At the PBEsol ΔSCF on r²SCAN geometries level, Ca replacing Ga paired with the Be interstitial (Ca_Ga–Be_i) in GaN (charge +1, atom: Be with 3 N at 1.59 to 1.67 Å and 5 Ga at 2.21 to 2.53 Å, part of the defect) (remark: such values missed their lab check, which had only other elements) shows a core-level Be 1s binding-energy shift (relative to Be on Ga's site at charge -1) of 1.81 eV.
At the HSE level, Ti-doped monoclinic Hf0.25Zr0.75O2 (P21/c) with 6.25% of cation sites substituted (fully relaxed Zr23Hf7Ti2O64 supercell, one special quasi-random structure) (remark: not checked against measurements) shows a shortest edge of the pseudocubic cell of 5.125 Å, a middle edge of the pseudocubic cell of 5.170 Å and a longest edge of the pseudocubic cell of 5.310 Å.
At the rev-vdW-DF2 level, the reaction Al(dmap)(CH3)* → Al(dmap)* + CH3* on Al/Cu-terminated η2-CuAl(001) (axes b < c < a) (dmap: 1-dimethylamino-2-propoxide) (remark: this method puts whole depositions too far uphill) shows a reaction energy (each species adsorbed separately) of -0.08 eV.
According to HSE, an As monovacancy near the interface of Al2O3-capped, Ga-terminated GaAs(001) (distance into GaAs from interface 1 of 1.7 Å, interface 1 being the upper (001) face of GaAs with cation termination, against Al2O3, neighbours 4 Ga) (remark: one site in one model; the defect moves or rebonds away from this site; includes a wider rearrangement of the stack; a lower state of another sort isn't counted; not converged with the cell's size; this method missed its lab check) has a transition level above valence band of GaAs (+1/-1) of 0.91 eV, a transition level below conduction band of GaAs (+1/-1) of 0.34 eV, a transition level above valence band of amorphous Al2O3 (+1/-1) of 3.67 eV and a transition level below conduction band of amorphous Al2O3 (+1/-1) of 1.77 eV.
At the DD-PBE0 on HSE06 geometries level, Cl replacing C paired with vanadium replacing Si in 4H-CSi (4H polytype, charge 0, spin 1, on the quasi-cubic site of C and the quasi-cubic site of Si, about Cs symmetry, nucleus: Si with 4 C at 1.84 to 1.90 Å, 3.16 Å from the atom with the most spin, mean of 4 alike) shows a net spin on the atom (in its Voronoi cell) of 0.006 electrons.
According to r²SCAN, Al replacing Zn paired with a vacant Zn site (Al_Zn–Va_Zn) in SeZn (q = -1, point group Cs) has a mean distance from Al to 4 Se neighbours (for the defect's Al, 64-site cell, one k-point) of 2.412 Å and a net spin moment of 0 μB.
According to RPBE, a 2-atom Re cluster on Ta(110) (lowest form found, unreacted with the surface) (remark: the same calculation in r2SCAN+rVV10 missed its lab check) has a binding energy per atom against isolated adatoms (positive if bound) of -0.09 eV, an energy to detach one atom as an isolated adatom of -0.18 eV, an energy per atom relative to the bulk metal of 0.82 eV and a binding energy per atom against free atoms (positive if bound) of 6.22 eV.
According to r²SCAN with half a core hole, an O atom (of a hydroxyl; neighbours Ga at 1.88 Å (which has 4 O), Ga at 1.94 Å (5 O); H at 0.976 Å; 0.98 Å from the defect) at interstitial H (charge +1; as a hydroxyl; nearest metals Ga at 2.4 Å, Ga at 2.5 Å, Ga at 3.0 Å, Ga at 3.1 Å and Ga at 3.2 Å) in amorphous Ga2O3 (broadened by 1 eV, energy scale aligned to the experimental peak of ZnO) (remark: not checked against measurements; a learned potential made the glass) has a peak cross-section of the O K-edge absorption (1st of 2 peaks) of 1.74 Mb and a peak cross-section of the O K-edge absorption (2nd of 2 peaks) of 1.14 Mb.
According to PBEsol (partly with r²SCAN force constants) + T-matrix and Boltzmann transport, substitutional S (S_Ge) in Ge (+2 charge state, excluding phonon scattering by free carriers) (remark: the same calculation in r2SCAN missed its lab check on dopants that give free carriers; from a small supercell, whose images affect the defect strongly; the host's gap nearly or wholly closes in this functional; the force constants are rough; sensitive to a small gap between the defect's levels) has a threshold defect concentration (lowering the lattice thermal conductivity at 300 K by 10%) of 3.8e+19 cm⁻³ and a threshold defect concentration (lowering the lattice thermal conductivity at 300 K by 50%) of 5.8e+20 cm⁻³.
According to r²SCAN-D4/SMD//B3LYP-D4, the rupture of the Si–N linkage of the SiF2-NH moiety in a ring-shaped silicon nitride model cluster, SiF2NH(SiH2NH), by the HF2⁻ ion in water (plus 3 explicit H2O, etchant conc. 1 M, proceeding associatively on a path other than the lowest found) (remark: this method missed its lab check; ωB97M-V's Si-N barriers are far below those from measured etch rates) has a Gibbs energy barrier at 25 °C (largest rise from the reactants or any minimum reached first) of 22.9 kJ/mol.
According to r²SCAN with semicore states, an O atom (bonded to 1 In, 1 Ga and 2 Zn at 1.86 to 2.37 Å) in amorphous oxide with a metal composition of In:Ga:Zn = 5:1:3 (non-defective cell, melt-quench realization 6) (remark: such values missed their lab check; a learned potential made the glass) has a quadrupole coupling C_Q of ¹⁷O of -3.66 MHz.
At the rev-vdW-DF2 level, the decomposition of SiH3Cl* to SiH3* + Cl* over silicon-terminated tetragonal MoSi2(112) with preadsorbed iodine (5.6 atoms/nm²) (slab cell with a surface area of 1.24 nm²) (remark: this method missed its lab check on clean surfaces' barriers; the surface itself rearranges; the barrier may be too high, as the path starts above the reactants' lowest state; the layer rearranges into a higher form than its reference, and a lower one may exist; the search may have missed a lower arrangement of the layer) shows an activation barrier from the adsorbed reactant of 1.46 eV and a reverse activation barrier from the separately adsorbed products of 1.33 eV.
At the r²SCAN level, a Zn atom (bonded to 5 O; to 4 O without the defect; 3.14 Å from the defect) at an O vacancy (charge +2; the missing O was bonded to 1 In and 2 Zn; nearest metals In at 2.1 Å, Zn at 2.3 Å, Zn at 2.4 Å, Zn at 3.1 Å and Zn at 3.1 Å) in amorphous indium-zinc oxide (1:5 In:Zn) (remark: not checked against measurements; a learned potential made the glass; without the cell's charged background, about 0.2 eV higher per unit of positive charge; with the core hole its sign may differ) shows an initial-state Zn 1s binding-energy shift (relative to its element's mean in the defect-free film) of -0.27 eV and an initial-state Zn 1s binding-energy shift (relative to the same atom without the defect) of -0.16 eV.
According to harmonic transition-state theory on optB88-vdW//rev-vdW-DF2, the surface reaction CH3CH2I(ad) → C2H5(ad) + I(ad) on ethylbenzene-modified Mo(110) (1.7 molecules nm⁻²) (1.75 nm² cell, PhEt: ethylbenzene) (remark: the same calculation in rev-vdW-DF2 missed its lab check on clean surfaces' barriers; a structure isn't fully relaxed; the search may have missed a lower arrangement of the layer) has a log10 of the forward rate constant in s⁻¹ (200 °C) of 11.0, a log10 of the forward rate constant in s⁻¹ (300 °C) of 11.4, a log10 of the forward rate constant in s⁻¹ (400 °C) of 11.7 and a log10 of the backward rate constant in s⁻¹ (300 °C, per site at unit coverages) of -5.2.
According to HSE06 on r²SCAN geometries, an H atom (neighbours Ga at 1.73 Å (which has 4 O), In at 2.05 Å (4 O); nearest O at 2.45 and 2.50 Å) at an O vacancy holding one H (charge 0; as H on metal; the missing O was bonded to 1 In, 1 Ga and 1 Zn; nearest metals Ga at 1.9 Å, Zn at 1.9 Å, In at 2.5 Å, Ga at 2.6 Å and In at 2.9 Å) in amorphous InGaZnO4 (remark: a learned potential made the glass; it may ionize in a larger cell; this form is never the stable one in HSE06) has a net s spin on the atom (in its PAW sphere) of 0.010 electrons.
According to HSE06+rVV10 on r²SCAN+rVV10 geometries, Sr adatom on free-standing 1H-WS2 monolayer with a WS_6 vacancy, one W removed with all six nearest S (remark: not checked against measurements; the empty opening is metastable; leaving the opening costs more) has a barrier to pass through the sheet from where it lands of 0.87 eV.
According to RPBE//rev-vdW-DF2, the dissociation of RhO(acac)* into Rh(acac)* and O* on Rh(100) (acac: acetylacetonate) (remark: this method puts whole depositions too far uphill) has a reaction energy (each species adsorbed separately) of 0.12 eV.
According to rev-vdW-DF2, the band of the O-H stretch of hydrogen-bonded OH bonded to Si (the higher in wavenumber of 2 such; one mode per cell) at the reacting site after the step O-H* + SiMe3(NC4H8) → O-SiMe2(NC4H8)* + CH4 on α-cristobalite SiO2(101) with 4.9 single silanols per nm² (1.6 nm² cell) (remark: the product may have lower forms) has a mean length of the stretching bonds of 0.990 Å.
At the rev-vdW-DF2 level, an ordered monolayer of the carboxylic acid C12H22O2 (R-COOH → RCOO* + H*, R = undec-10-enyl, H* on a surface anion) on ZrO2(-111) (monoclinic, clean surface) (2.25 molecules per square nanometre, with 1 in the computational cell) shows a number of gauche bonds in the tails of 0 per cell, a mean number of bonds to the surface of 2 per molecule and a mean bond length from the molecule's O to the surface's Zr of 2.24 Å.
According to r²SCAN, an O atom (bonded to 1 In, 1 Ga and 2 Zn; 3.23 Å from the defect) at an O vacancy (charge 0; the missing O was bonded to 2 In and 2 Zn; nearest metals Zn at 1.8 Å, In at 1.9 Å, Zn at 2.1 Å, In at 2.4 Å and Ga at 3.4 Å) in amorphous oxide with a metal composition of In:Ga:Zn = 4:2:3 (remark: such values missed their lab check; a learned potential made the glass) has a quadrupole coupling C_Q of ¹⁷O of -2.16 MHz and a field-gradient asymmetry η of 0.40.
At the PBEsol on rescaled r²SCAN geometries level, one additional O atom incorporated in an amorphous Ti35Al15N50 matrix (in one cell, at the most stable site, with nearby atoms Al 1.76, Ti 1.93, Al 2.00 Å away, without zero-point energy) (remark: not checked against measurements; a most stable site has a host atom moved to another place, and a lower one may have been missed; a learned potential made the glass) shows a solution energy at the most stable site (per atom, from triplet O2 gas) of -5.15 eV.
At the HSE level, Au on Si's site next to interstitial Cr in diamond cubic Si (space group Fd-3m) (in its lowest form at each charge) (remark: the spin is unsure) shows a transition level above the valence band top at a hydrostatic volume change of -1.5% (+1/0) of 0.240 eV, a transition level above the valence band top at a hydrostatic volume change of +1.5% (+1/0) of 0.256 eV, a transition level above the valence band top at -2% biaxial strain in the (001) plane in the most favourable orientation (+1/0) of 0.131 eV, a transition level above the valence band top at +2% biaxial strain in the (001) plane in the most favourable orientation (+1/0) of 0.097 eV, a transition level above the valence band top at -1% strain under uniaxial stress along [110] in the most favourable orientation (+1/0) of 0.149 eV and a transition level above the valence band top at +1% strain under uniaxial stress along [110] in the most favourable orientation (+1/0) of 0.192 eV.
At the r²SCAN level, an O vacancy filled by one H in amorphous In-Hf-Zn oxide, In:Hf:Zn atomic ratio 3:1:2 (mean of the values at the individual sites) (remark: a learned potential made the glass; not checked against measurements; the RPA puts such levels lower in energy; some of its traps are shallow in r2SCAN, and may ionise in a larger cell; at some sites another trap is over 1 eV lower) shows a transition level below conduction band (+1/-1) of -0.61 eV and a transition level below conduction band (+1/-1, after any downhill hop at each charge) of -0.73 eV.
At the rev-vdW-DF2 level, outward migration of boron at the Si/Ti-terminated (0001) surface of Ti5Si3 (areal density 2.1 B atoms/nm², from the strongest binding site no more than 2.15 Å below the surface to the strongest one on it) (remark: not checked against measurements) shows an overall barrier (without zero-point energy) of 2.48 eV, a zero-point correction to the barrier of -0.02 eV and a rate prefactor (300 °C) of 7.9e+12 s⁻¹.